InAl3As4 (space group P-43m), C(Al), alloy with an ordered atomic arrangement; HSE; distance from the C atom to its nearest neighbour, As (charge -2): 1.96 Å; displacement of the C atom from the lattice site (charge -2): 1.63 Å
α-cristobalite SiO2(101) with a single-silanol density of 4.9 nm⁻², band of the bend of OH bonded to Si (mixed with the Si-O stretch of OH bonded to Si; motion of the slab's own bonds; the lower in wavenumber of 2 such; 4 modes per cell) at the reacting site after the step O-MoOCl3* + H2O → O-MoOCl2(OH)* + HCl (earlier: MoOCl4 binds at O-H and loses Cl as HCl), cell area 1.6 nm²; r2SCAN+rVV10 (remark: the product may have lower forms); share of the named motion in the band: 55 %
C-doped InAlP2 (P4̅m2), 3.12% C_P, 6.8×10²⁰ cm⁻³, atomically ordered alloy, neutral dopants on a regular lattice, r2SCAN cell of the dopant-free crystal, SOC off; HSE06 on r2SCAN geometries (remark: this method missed its lab check); calculated change in the band gap on doping (between the host-like band edges): -0.040 eV
interstitial O in amorphous Ga-Zn oxide (Ga:Zn = 1:1), at a site where it rests at charge 0 as a peroxide ion, with O bonded to Zn at 1.96 Å, Zn at 2.07 Å, and O bonded to Zn at 2.03 Å, Zn at 2.16 Å, Zn at 2.19 Å, Zn at 2.42 Å; DD-PBE0 (remark: a learned potential made the glass; not checked against measurements, and a related check on crystals missed; one site in one model; may include the glass's own relaxation); transition level below conduction band (0/-2): 2.08 eV; transition level above valence band (0/-2): 1.96 eV
clean β-Ga2O3(010) slab, surface Ga atom (bonded to 3 O, and to C of the adsorbate; 0.1 Å above the adsorbate-free surface's top heavy atom; one of 2 alike) beside reacted AlEt3 (split into C4H10Al (on Ga and O) and C2H5 (on Ga)), at a coverage of 0.73/nm²; PBEsol ΔSCF on r2SCAN+rVV10 geometries (remark: its lab check passed, but had no case like this; the surface is metastable, as it has a lower form; other products may be lower); core-level Ga 2p3/2 binding-energy shift (relative to the substrate's own line): -0.25 eV
clean Ir(111), reaction W(CO)6 → W(CO)5* + CO* (dissociative adsorption), 1.02 nm² surface cell; r2SCAN+rVV10 (remark: other bonds change too); zero-point correction to the activation barrier (from the start of the path): -0.01 eV; zero-point correction to the transition-state energy (relative to the separated reactants): -0.01 eV; zero-point correction to the reaction energy (from the separated reactants to the product): 0.00 eV
monoclinic HfO2(001) film on an amorphous SiO2 substrate, Si atom (bonded to 4 O at 1.58 to 1.79 Å; 2.3 Å from the defect's centre; 6.2 Å into the amorphous SiO2 from the other interface) at an O vacancy (charge +2; 6.2 Å into the amorphous SiO2 from the interface) in a stack; HSE06 ΔSCF (remark: atoms' shifts narrowly missed their lab check; one small model of the interface; includes a wider rearrangement of the stack; not converged with the cell's size; the frozen core made Si's shifts 12% too large in test molecules); core-level Si 2p binding-energy shift (relative to the mean line inside the amorphous SiO2 without the defect): 1.48 eV
α-Al2O3 (space group R-3c), Y(Al)-La(Al) pair, charge +2, spin 1, about C1 symmetry, nucleus: La with 10 O at 2.14 to 2.97 Å, part of the defect, 4.21 Å from the atom with the most spin; HSE (remark: the isotropic part lacks core polarization); principal ¹³⁹La hyperfine value (smallest in size): 44.3 MHz; principal ¹³⁹La hyperfine value (middle in size): 68.3 MHz; principal ¹³⁹La hyperfine value (largest in size): 128 MHz
substitutional As on the Ga site near the interface of Al2O3 on cation-terminated In0.5Ga0.5As(001), 9.3 Å into the In0.5Ga0.5As from interface 2, the lower cation-terminated (001) face of In0.5Ga0.5As against Al2O3, at a site bonded to 4 As; HISS (remark: one site in one model; the same calculation in HSE06 missed its lab check); effective correlation energy U (charge +1): 0.34 eV
Al3Sc (space group Pm-3m), random distribution of interstitial boron, defect-to-lattice-site ratio 12.0:100; GGA-PBEsol; shortest distance from B to the nearest B: 1.72 Å; shortest distance from B to the nearest Sc: 2.17 Å; shortest distance from B to the nearest Al: 2.03 Å; shortest distance from Sc to the nearest Sc: 3.42 Å; shortest distance from Sc to the nearest Al: 2.63 Å; shortest distance from Al to the nearest Al: 2.71 Å
H interstitial near the amorphous HfO2/amorphous In2O3 interface, host a-In2O3, depth from interface 1: 0.9 Å, bonded neighbors: 1 O at q = +1, 1 In at q = -1, Fermi level: VBM of a-In2O3, reservoir: H2 molecules; r²SCAN (remark: one site in one model; its depth differs with its charge; not checked against measurements); formation energy (charge -1): 2.95 eV
heavily doped CdTe (F-43m) with 6.25% substitution of Cd by Al ([Al] = 9.0×10²⁰ cm⁻³), ordered neutral dopants, r2SCAN+rVV10 lattice parameters of the pristine host, spin-orbit coupling neglected; TASK on r2SCAN geometries (remark: not checked against measurements); shift of the valence band edge on doping (aligned at the host's cores): -0.123 eV; spectral weight kept by the valence band edge: 94 %; share of the valence band edge on Al: 0.2 %; shift of the conduction band edge on doping (aligned at the host's cores): -0.158 eV; spectral weight kept by the conduction band edge: 98 %; share of the conduction band edge on Al: 3.2 %